Crystal  Space group  System  Method  Remark  Result
Cu$_{2}$O(100) with a bridging OH density of 5.6 nm⁻², as a model of the native oxide on Cu  -  reaction MoCl5 → MoCl4* + Cl*, supercell area of 1.43 nm²  rev-vdW-DF2//r2SCAN+rVV10  not checked against measurements; the product is barely a minimum  energy change of reaction from isolated reactants to adsorbed products -1.39 eV
amorphous 2:1:1 indium-gallium-zinc oxide  -  H atom (neighbours Ga at 1.74 Å (which has 4 O), In at 1.89 Å (4 O); nearest O at 2.45 and 2.48 Å; H at 2.11 Å) at an O vacancy holding two H (charge +1; as two H on metals; the missing O was bonded to 1 In, 1 Ga and 2 Zn; nearest metals In at 1.8 Å, Zn at 2.2 Å, Zn at 2.2 Å, Ga at 2.3 Å and Zn at 3.5 Å)  DFT (r2SCAN)  a learned potential made the glass; the structure isn't a minimum in HSE06; this form is never the stable one in HSE06  ¹H isotropic hyperfine coupling constant 389 MHz; ¹H HFCC (smallest-magnitude principal component) 386 MHz; intermediate-magnitude principal value of the ¹H hyperfine tensor 389 MHz; principal hyperfine parameter A$_{ii}$ of ¹H (largest in magnitude) 392 MHz
monoclinic hafnium dioxide  P2$_{1}$/c, no. 14  N replacing O complexed with N replacing O (N$_{O}$–N$_{O}$), C1-symmetric defect at the 3-fold O site, q = +2  RPBE at r2SCAN's lattice  the ground state's spin is unsure  N–N bond length at the defect 1.276 Å
initially bare Si(100), with buckled dimers (p(2×2)), after adsorbing 1.7 Br per nm²  -  1.18 nm² cell  HSE06//r2SCAN+rVV10  r2SCAN+rVV10 missed its lab check on level shifts  ΔV$_{vac}$ relative to the unmodified surface, referenced to the bulk-like potential in the slab interior 0.23 eV
zinc-blende boron monophosphide  -  Cr replacing B (Cr$_{B}$), neutral charge state, spin moment 3 μ$_{B}$, defect density 1×10²⁰ cm⁻³, within the RTA at 300 K  PBEsol (partly with r2SCAN force constants) + T-matrix and Boltzmann transport  the same calculation in r2SCAN missed its lab check; leaves out scattering by the defect's spin or reorientation; rough, as its electronic state depends on the k-points; sensitive to a small gap between the defect's levels  frequency at which the cumulative κ$_{L}$ reaches 50% of its total 7.2 THz; Λ$_{ph}$ at 50% cumulative κ$_{ph}$ 48 nm
W (wolfram)  Im-3m, no. 229  diffusion of W-site Mg via W vacancies, path: the lowest for long-range travel  RPBE  the same calculation in PBEsol missed its lab check  lowest principal component of the activation elastic dipole tensor, transition state minus the orientation average of the ground state (positive if the crystal expands) -3.6 eV; middle eigenvalue of ΔP = P$_{saddle}$ − ⟨P$_{ground}$ state⟩, with ⟨ ⟩ the average over orientations (positive for lattice expansion) 2.6 eV; highest principal value of the activation elastic dipole tensor (saddle point minus orientation-averaged ground state, positive for expansion) 5.6 eV
adatom of silicon on the Si-terminated (021) facet of ZrSi$_{2}$ (C49)  -  surface atoms displaced to the lowest-energy structure found in the as-cut cell  DFT (PBEsol)  not checked against measurements; uses lower magnetic states in which it wasn't relaxed  E$_{form}$^eff (T = 300 °C, vs. bulk crystal at exact stoichiometry) 0.22 eV
wurtzite-structure Al$_{0.75}$Sc$_{0.25}$N with 16.7% of its cation sites occupied by La  -  (0001) film, -1% biaxial strain, one Al$_{28}$Sc$_{12}$La$_{8}$N$_{48}$ SQS, lowest-barrier unconstrained switching path found, 48 f.u.  DFT (r2SCAN)  not checked against measurements; the path passes a structure below both polar states; the saddle is unconfirmed  energy barrier to polarisation reversal, ΔE$_{b}$ 18.9 meV per formula unit
pristine ruthenium (0001) substrate  -  surface Ru atom (bonded to H and 9 Ru; level with the adsorbate-free surface's top heavy atom; one of 4 alike) beside reacted SiH3Cl (split into ClSi (on Ru) and 3 × H (on Ru)), adsorbed at an areal density of 0.99/nm²  r2SCAN+rVV10  other products may be lower  Ru–H bond length 1.95 Å; lower end of the Ru–Ru bond-length range 2.57 Å; d$_{max}$(Ru–Ru) 2.72 Å
the aqueous cleavage of the Si-O bond of Si(OH)3-OSn(OH)3 (a cluster model of a silicate of Sn) by H3PO4  -  3 further explicit waters, etchant at 1 mol/L, associative path  PBE0-D3(BJ)/SMD//B3LYP-D4  this method missed its lab check; the change with temperature is unreliable; the metal has fewer neighbors than in many solids, so may react far more easily than its film; the metal may hold too few waters; forms with a further bridge, which can be much lower, were left out  per-bond log10 TST rate (rate in s⁻¹) for 1 M etchant at T = 80 °C 4.6; per-bond log10 TST rate (rate in s⁻¹) for 1 M etchant at T = 160 °C 6.1
NiAl (nickel monoaluminide)  Pm-3m, no. 221  step running along the [1-11] direction on the (110) facet, 12-fold coordinated Al atom (neighbors within 2.98 Å) on the stepped (6 5 -1) surface with 12.9 Å wide terraces and unreconstructed single-layer steps  DFT (PBEsol)  -  outward displacement from the bulk position normal to the vicinal surface 0.19 Å; average bond length change relative to bulk 1.4 %
AlAu  P2$_{1}$/m, no. 11  antisite Al on the Au sublattice (Al$_{Au}$), 2e Au sublattice, 1st-neighbour Al at 2.61 Å, β = 92°  PBEsol + defect scattering theory  not checked against measurements  isotropic average of the dilute-limit defect resistivity per at.% 7.25 μΩ cm per at.%
TiAl$_{2}$  Cmmm, no. 65  0.2 at.% Ti excess, a < b  RPBE + transition-state theory with r2SCAN vibrations  the same calculation in r2SCAN missed its lab check on diffusion in compounds; a lower path may exist  activation energy for net-transport (not tracer) diffusion of Al along the b axis at 300 °C 2.72 eV; log10 of the mass-transport (non-tracer) diffusion coefficient of Al along the b axis in cm²/s at 100 °C -38.3; log10 of the mass-transport (non-tracer) diffusion coefficient of Al along the b axis in cm²/s at 300 °C -25.4; log10 of the mass-transport (non-tracer) diffusion coefficient of Al along the b axis in cm²/s at 400 °C -21.9
the reaction BH2* → BH* + H* on Rh(111)  -  -  rev-vdW-DF2  -  stretched B-H bond length in the TS geometry (bond breaking) 1.80 Å; ν$_{imag}$ of the transition state (magnitude, slab frozen) 264 cm⁻¹; net charge on the adsorbate at the saddle point (Bader partitioning) 0.21 e; E$_{ZPE}$(TS) − E$_{ZPE}$(IS) -0.03 eV
gas-phase reaction Ir(EtCp)(chd) → Ir(EtCp) + chd  -  chd: 1,3-cyclohexadiene  r2SCAN-D4//PBE0-D3(BJ)  not checked against measurements  ΔH$_{rxn}$ at 298 K 450.3 kJ mol⁻¹
amorphous In-Ga-Zn oxide (In:Ga:Zn = 1:1:2)  -  O atom (bonded to 2 In and 2 Zn; 3.69 Å from the defect) at interstitial H (charge +1; as a hydroxyl; nearest metals Zn at 2.3 Å, In at 2.6 Å, In at 2.8 Å, Ga at 2.8 Å and Zn at 3.3 Å)  DFT (r2SCAN)  not checked against measurements; a learned potential made the glass; without the cell's charged background, about 0.2 eV higher per unit of positive charge; with the core hole its sign may differ  O 1s binding energy shift in the initial-state approximation, relative to the O mean in the pristine film 0.12 eV; initial-state O 1s core-level binding energy shift relative to the same atom in the defect-free structure 0.13 eV
CoAl(001)/BaTiO$_{3}$(001)/CoAl(001) capacitor (P4mm film, Co-terminated electrodes) under short-circuit boundary conditions  -  16 cation planes thick, ending in TiO2 below and BaO above, CsCl-type CoAl strained to fit the film, abrupt single-domain model, polarized away from the top interface, planes counted from the interface that the polarization points away from  r2SCAN+rVV10  not checked against measurements  average Bader charge of the cations in cation plane 13 1.56 e; average Bader charge of the cations in cation plane 14 2.29 e; average Bader charge of the cations in cation plane 15 1.57 e; average Bader charge of the cations in cation plane 16 2.04 e
brookite TiO$_{2}$(100) (Pbca, free-standing slab, 6 cation layers)  -  Miller indices referred to a 9.2 × 5.4 × 5.1 Å cell, 3 H$_{2}$O adsorbed per 28 Å² surface cell on each side  PBEsol on r2SCAN+rVV10 geometries  the same calculation in r2SCAN+rVV10 missed its lab check  E$_{surf}$ (mean of both faces, relative to the crystal and free H2O at 0 K) -0.68 J/m²; mean H$_{2}$O uptake energy per molecule, relative to the adsorbate-free film (negative if downhill) -0.977 eV
the aqueous cleavage of the P-O bond of [PH(O)2-OPH(O)2]²⁻ by water  -  3 further explicit waters, in pure water, associative path  ωB97M-V/C-PCM//B3LYP-D4  this method missed its lab check; in ωB97M-V/SMD it lies below a neighboring minimum, so is no barrier from that side; continuum solvation is poor at so high a charge  ΔG‡(TS2) with respect to the separated reactants for P–O bond scission at 25 °C 97.4 kJ mol⁻¹
Ru at the Cu(111)‖3C-SiC(111) coincidence interface, SiC being Si-terminated  -  solute coverage 1 atom per 0.72 nm², 13:9 coincidence cell, 13.9° rotation, SiC strained -1.4% and -1.4%  RPBE  not checked against measurements; an idealized interface, with no sites tried inside the SiC  segregation energy at the most stable site, relative to a substitutional site in bulk Cu (negative = favorable segregation) -0.91 eV
rock salt AlN with Mg on 4.17% of the cation sites and Hf on 4.17% of the cation sites  -  stress-free, one quasi-random Al44Mg2Hf2N48 cell  r2SCAN+rVV10  not checked against measurements  a lattice parameter 4.077 Å
HF-mediated W–O bond scission in the WO$_{3}$ model cluster WO$_{2}$(OH)-OWO$_{2}$OH in water  -  3 additional explicit waters, etchant concentration 1 mol/L, via initial coordination of the entering group to the metal  LC-ωPBE-D3(BJ)/SMD//B3LYP-D4  this method missed its lab check; the metal has fewer neighbors than in many solids, so may react far more easily than its film; the metal may hold too few waters; ωB97M-V's barriers on metals are below measured ones; forms with a further bridge, which can be much lower, were left out  ΔG‡ at 25 °C (maximum rise in G from the reactants or any prior minimum) 45.9 kJ mol⁻¹; per-bond log10 TST rate (rate in s⁻¹) for 1 M etchant at T = 25 °C 4.8
Zr  P63/mmc  P on Zr's site at the I2 stacking fault on (0001)  DFT (r2SCAN)  not checked against measurements  E$_{seg}$ at the site nearest the fault plane, negative for binding -0.512 eV
a-Ga$_{2}$O$_{3}$  -  O atom (bonded to 3 Ga at 1.84 to 1.99 Å), pristine, quenched model 1  r2SCAN with semicore states  such values missed their lab check; a learned potential made the glass; the sign means little, as η is near 1  NQCC C_Q for ¹⁷O -2.86 MHz
the gas-phase reaction MoOF3 → MoOF2 + F  -  -  r2SCAN-D4//PBE0-D3(BJ)  -  ΔH$_{rxn}$ at 298 K 471.1 kJ mol⁻¹
gas-phase reaction Hf(iBu)(NMe2)3 → Hf(NMe2)3 + iBu  -  -  a collision-limit estimate on PBE0-D3(BJ)  not checked against measurements  log10(k∞,max/s⁻¹) at 200 °C -13.5; log10(k∞,max/s⁻¹) at 300 °C -7.5; log10(k∞,max/s⁻¹) at 400 °C -3.4
gas-phase ligand exchange Ir(MeCp)(cod) + AlH3 → IrH(cod) + AlH2(MeCp)  -  cod: 1,5-cyclooctadiene  ωB97M-V//ωB97X-D3(BJ)  not checked against measurements  heat of reaction ΔH at 298 K 151.8 kJ mol⁻¹; Gibbs free energy change for the reaction at 100 °C and 1 bar 129.8 kJ mol⁻¹; Gibbs free energy change for the reaction at 200 °C and 1 bar 123.8 kJ mol⁻¹; Gibbs free energy change for the reaction at 300 °C and 1 bar 117.8 kJ mol⁻¹; Gibbs free energy change for the reaction at 400 °C and 1 bar 111.7 kJ mol⁻¹
gas-phase ion-pair formation e⁻ + GaH3(thf) → GaH2(thf)⁺ + H⁻ + e⁻  -  thf: tetrahydrofuran  ωB97M-V//ωB97X-D3(BJ)  not checked against measurements  thermochemical onset at 0 K 7.96 eV
gas-phase reaction Bi(OEt)3 → Bi(OH)(OEt)2 + C2H4  -  -  CCSD(T)//PBE0-D3(BJ)  not checked against measurements  heat of reaction at 298 K (ΔH, negative if exothermic) 51.8 kJ mol⁻¹
reaction AlH2(Cp)* → AlH(Cp)* + H* on Al-terminated Al3Ta(110)  -  -  RPBE//rev-vdW-DF2  this method puts whole depositions too far uphill  reaction energy for separately adsorbed reactants and products 0.71 eV
[WF$_{4}$(OH)(H$_{2}$O)] in water  -  geometry: octahedral, multiplicity: 2  ωB97M-V/SMD//B3LYP-D4 with no outer waters  -  ε$_{HOMO}$ -8.654 eV; orbital energy of the possibly diffuse LUMO -0.348 eV; continuum solvation energy -128.7 kJ mol⁻¹; dipole magnitude 12.35 D
the gas-phase dissociation W(CO)5(PH3) → W(CO)5 + PH3  -  -  r2SCAN-D4//ωB97X-D3(BJ)  not checked against measurements  BDE at 0 K 1.65 eV